{"compound": "InS", "system": "ultrathin sheet, two monolayers in the same orientation, sulfur above sulfur", "method": "HSE06 hybrid DFT", "valence band maximum below the vacuum level [eV]": 6.7}
{"compound": "MgCd₂ZnTe₄", "space_group": "#8", "method": "HSE06 hybrid DFT", "calculated band-gap energy [eV]": 1.8}
{"compound": "MoTe2", "system": "sheet", "method": "DFT-LDA", "valence band maximum below the vacuum level [eV]": 5.2}
{"compound": "BiSbSeTe₂", "system": "ultrathin sheet", "method": "PBE+D3", "remark": "doubtful", "valence band maximum below the vacuum level [eV]": 5.1}
{"compound": "GaPO₄", "space_group": "#20", "method": "r2SCAN meta-GGA", "remark": "doubtful", "m_h* (harmonic average over directions) [mₑ]": 3.323}
{"compound": "Ge₂SnSiO₈", "space_group": "#1", "system": "(1,1) superlattice", "method": "DFT (PBEsol)", "mean nearest-neighbour (NN) distance of tin for a coordination number of 4 [angstrom]": 1.951}
{"compound": "ScAlO3", "space_group": "Pm-3m", "method": "TPSS", "effective mass of electrons [mₑ]": 0.60}
{"compound": "LaGdGe2Sn2", "space_group": "I-4m2", "system": "1 + 1 superlattice", "method": "LDA+U", "calculated band-gap energy [eV]": 0.0}